PW6B95-D3(BJ)//ωB97X-D3(BJ) run on reaction intermediate of RhH(CO)3 + H2 → RhH3(CO)3 (oxidative addition, gas phase), spin multiplicity 1, containing both the breaking and the forming bonds (remark: not checked against measurements) finished: H_rel (298 K, separated reactants as zero) = 9.6 kJ mol⁻¹
ωB97X-D3(BJ) run on TS for the homogeneous vapor-phase exchange of ligands that converts WCl6 and Al(CH3)3 into W(CH3)Cl5 and Al(CH3)2Cl, singlet reaction channel finished: r(W–Cl) for the bond being broken = 2.46 Å, MBO of the breaking W–Cl bond = 0.69, r(Al–C) for the bond being broken = 2.02 Å, MBO of the breaking Al–C bond = 0.77, interatomic distance R(W-C) of the incipient bond = 3.05 Å, Mayer's bond order for the nascent tungsten-carbon bond = 0.36
PBEsol on rescaled r2SCAN geometries run on Ru (ruthenium metal) in P63/mmc, unsupported 0.85-nm-thick nanosheet with (0001) faces, made, thickness 4 ML, temperature 300 K, current direction [11-20] (remark: not checked against measurements) finished: ballistic conductance per unit width = 20.1 G₀/nm, ballistic conductance per unit area = 1.83 ×10¹⁵ S/m², ballistic conductance per area normalized to the bulk value = 1.25, conductivity relative to bulk at the same constant relaxation time = 0.987
HSE06 (relaxed in HSE06) run on Cl interstitial in amorphous InGaZnO4, at a site where it rests at charge -1 as a chloride ion, with Cl bonded to Ga at 2.59 Å, Zn at 2.60 Å, In at 2.65 Å, In at 2.86 Å, Fermi level at the conduction band minimum, against ½Cl2 (remark: a learned potential made the glass; not checked against measurements; one site in one model) finished: E_f (q = -1) = 0.42 eV
r2SCAN+rVV10 run on t-HfO2 (112) slab in vacuum (P42/nmc, 8 cation layers), each surface loses 2 O per 36 Å² cell and gains 2 F per O lost, hkl referred to a 3.6 × 3.6 × 5.2 Å cell (remark: not checked against measurements; it may have no barrier to the lower form; only metastable; the k-mesh can miss a band edge) finished: depth of the bulk conduction band minimum below the higher of the two surface vacuum levels = 4.39 eV, electron affinity measured from the bulk EC to the lower of the two surface vacuum levels = 4.36 eV
DD-PBE0 + transition-state theory with r2SCAN prefactors run on hydrogen interstitial (H_i) in a-In-Ga-Zn-O with In:Ga:Zn = 1:1:2, site-averaged (remark: a learned potential made the glass; not checked against measurements; in r2SCAN it would probably ionise first at some sites) finished: common logarithm of the jump frequency in s⁻¹ for the lowest-barrier H migration step among metal cations, charge state -1, at 100 °C = 2.4, common logarithm of the jump frequency in s⁻¹ for the lowest-barrier H migration step among metal cations, charge state -1, at 250 °C = 5.5, common logarithm of the jump frequency in s⁻¹ for the lowest-barrier H migration step among metal cations, charge state -1, at 400 °C = 7.2
ωB97M-V/SMD//B3LYP-D4 run on second transition state in the aqueous cleavage of the Si-Si bond of Si(OSiH3)(SiH3)(OH)-SiH3 (a cluster model of silicon with oxygen) by F⁻, 3 further explicit waters, etchant at 1 mol/L, associative path; at this point: Si-Si breaks and H transfer finished: Wiberg bond index of the Si–Si bond to the leaving group = 0.18, IAO-derived charge of the silicon center = 1.50 e, IAO charge on the leaving Si = -0.26 e
r2SCAN + transition-state theory with a kT/h prefactor run on Si dangling bond backed by two O and one Si near the SiO2/Si(111) interface, 1.4 Å into the amorphous SiO2 from interface 1, total charge +1, reaction: Si-H + H on an anion → bare Si + H2 (remark: one path at one site in one model; the same calculation in HSE06 missed its lab check) finished: log10 of the reverse-reaction rate per second with zero-point vibrational energy correction, 125 °C = 6.8, log10 of the reverse-reaction rate per second with zero-point vibrational energy correction, 400 °C = 9.5
rev-vdW-DF2 run on surface dissociation step Al(CH3)2F* + * → Al(CH3)2* + F* on Al/Ni-terminated NiAl(110) (remark: this method puts whole depositions too far uphill) finished: energy change of the surface reaction, each species adsorbed on its own = 0.59 eV
optB88-vdW//rev-vdW-DF2 run on an adlayer of Me-amd on Si-terminated NiSi2(111), 1.54 nm² cell, Me-amd: N,N'-dimethylacetamidinate (remark: not checked against measurements; at best metastable in rev-vdW-DF2; a forced packing, past saturation) finished: mean formation energy per adsorbate at 4.6 per nm², referenced to CH4(g), NH3(g) and H2(g) = 4.03 eV
r2SCAN meta-GGA run on TiAl (titanium monoaluminide) in P4/mmm, nitrogen hopping between interstitial positions, N adjacent to 2 Al and 2 Ti at the highest saddle for diffusion parallel to the (001) plane (remark: run without spin, though r2SCAN would give the crystal moments; rough, from a coarse k-mesh) finished: relaxation volume = 6.9 Å^3
HSE06 on r2SCAN geometries run on non-crystalline In-Ga oxide of metal composition In:Ga = 2:1, O atom (neighbours Ga at 2.02 Å (which has 5 O), In at 2.07 Å (4 O), In at 2.11 Å (5 O); 2.94 Å from the defect) at an O vacancy (charge +1; the missing O was bonded to 4 In; nearest metals In at 2.1 Å, In at 2.2 Å, In at 2.4 Å, In at 2.5 Å and Ga at 3.4 Å) (remark: a learned potential made the glass; it may ionize in a larger cell; this form is never the stable one in HSE06) finished: spin-up minus spin-down s-electron count in the atomic PAW sphere = 0.007 electrons, p spin population ρp inside the atom's PAW sphere = 0.061 electrons
scalar-relativistic Hartree-Fock run on single gas-phase pair of neutral Ru and Hg atoms, collision: head-on, energy: CM frame, electronic state: lowest found (remark: not checked against measurements) finished: minimum internuclear distance at a collision energy of 1 eV = 2.433 Å, minimum internuclear distance at a collision energy of 3 eV = 2.167 Å, minimum internuclear distance at a collision energy of 10 eV = 1.862 Å, minimum internuclear distance at a collision energy of 30 eV = 1.572 Å, minimum internuclear distance at a collision energy of 100 eV = 1.245 Å, minimum internuclear distance at a collision energy of 300 eV = 0.985 Å
HSE06 at r2SCAN's lattice run on beta-trisilicon tetranitride, N(i), charge state +2, Cs symmetry finished: N–N bond length at the defect = 1.157 Å
r2SCAN meta-GGA run on HfZrO4 (hafnium zirconate) in P-1, C(Hf), alloy with an ordered atomic arrangement finished: shortest C–O bond length, q = 0 = 1.28 Å, displacement of C from the lattice site in charge state 0 = 1.31 Å, shortest C–O bond length, q = -1 = 1.36 Å, displacement of C from the lattice site in charge state -1 = 1.05 Å
ωB97M-V/SMD//B3LYP-D4 run on InN model cluster InCl2(H2O)-NH2 at the second transition state of its indium–nitrogen bond scission by HF in aqueous medium, 3 further explicit waters, etchant at 1 mol/L, a path on which the metal first binds the new group; at this point: In-N breaks finished: WBI of the In–N bond to the leaving group = 0.09, IAO-derived charge of the indium center = 1.36 e, IAO charge on the leaving N = -0.84 e